DFT results

Formula & Space group & System & measured & Theory & Remark & Result \\
\hline
Mg2Al2O5 & Pbam & - & - & r2SCAN meta-GGA & - & cell volume per atom 8.9 Å3/atom \\
BiAlRuTe5 & Pnma & - & - & r²SCAN+rVV10 & - & calculated direct gap Eg^dir 0.45 eV \\
CuTe2Cl & Cmce & scheme: MBD-FI, parts: layers & - & HSE06+TS & - & HSE06+TS exfoliation energy 17.4 meV Å⁻² \\
ferrous sulfide & P-62m & - & FeS (P-62c): band gap 0.1 eV (p-type) & HSE06 hybrid DFT & - & calculated direct gap Eg^dir 2.32 eV \\
LaSmSiO5 & P21/c & - & - & r²SCAN+rVV10 & 4f moments left out & magnetization M 0.00 Bohr magnetons per atom \\
Sc3Se5 & P-1 & - & - & r²SCAN+rVV10 & - & mass density 4.58 g/cm^3; E_hull (compound itself excluded from the hull) 29 meV per atom; energy of cohesion 5.09 eV atom⁻¹ \\
NaCuMn2Se3 & Cmcm & (010) surface & - & r2SCAN meta-GGA & - & γ_surf 0.38 J/m² \\
Cr4Si3 & Pbcm & - & - & r2SCAN meta-GGA & - & magnetization M 0.01 Bohr magnetons per atom \\
BaS3O9 & C2 & - & - & derived from DFT (r²SCAN) & - & band gap of the r2SCAN starting point for G0W0 2.92 eV \\
Li4NbO5 & P-1 & - & - & HSE06 hybrid DFT & - & calculated band gap 2.21 eV \\
Ba2CrRuO6 & Fm-3m & - & - & r2SCAN meta-GGA & - & E_form -2.38 eV atom⁻¹ \\
V2Mn3C3 & C2/m & - & - & r2SCAN meta-GGA & - & maximum on-site magnetic moment 4.03 Bohr magnetons; magnetisation μ0M 0.00 T; magnitude of the spin polarisation P at the Fermi energy 0.00 %; energetic preference for ferromagnetism over the lowest-lying alternative ordering -51 meV per magnetic atom \\
Ac2O2Se (01-11) surface & P-3m1 & - & - & r²SCAN+rVV10 & - & γ_surf 0.70 J/m² \\
ErFeZn2 & C2/m & - & - & r2SCAN meta-GGA & - & mass density 8.41 g/cm^3; E_hull (compound itself excluded from the hull) 55 meV per atom; total density of states (TDOS) at EF 0.54 per eV per atom \\
BiFeInTe4 & P2_1/c & - & - & r²SCAN+rVV10 & - & mass density 6.12 g/cm^3; E_hull (compound itself excluded from the hull) 89 meV per atom; energy of cohesion 3.06 eV atom⁻¹ \\
RaBiO3 & R-3 & - & - & derived from AFQMC on cohesion (with the RPA's size correction) & - & electron correlation contribution to the cohesive energy 2.53 eV atom⁻¹ \\
arsenic(V) oxide & C2/c & - & As2O5 (P212121): cohesive energy 4.0329 eV per atom (0 K) & diffusion Monte Carlo on cohesion (with LDA's fixed nodes) & - & E_coh (DMC) 4.04 eV atom⁻¹ \\
Sc3Si5 & Cmcm & nonmagnetic calculation & Sc3Si5 (AlB2 type, P6/mmm): formation enthalpy -569 kJ/mol (298 K) & r2SCAN meta-GGA & - & E_form -0.58 eV atom⁻¹ \\
Ti2GeSi3 & Pmmn & - & - & r2SCAN meta-GGA & - & E_form -0.50 eV atom⁻¹ \\
Au2InSn2Si3 & P3m1 & - & - & r2SCAN meta-GGA & - & calculated band gap 0.00 eV \\
NaSrNbVO6 & Fdd2 & - & - & DFT (PBEsol) & - & cell volume per atom 11.6 Å3/atom \\
KNdP4O12 & P21 & (100) surface & - & r2SCAN meta-GGA & 4f levels left out & ionization energy 6.22 eV \\
Cs2FeAuCl6 & I4/mmm & - & - & r²SCAN+U+rVV10 & - & E_form -1.43 eV atom⁻¹ \\
GeMoSe5 & P-1 & - & - & r²SCAN+rVV10 & - & calculated band gap 0.95 eV \\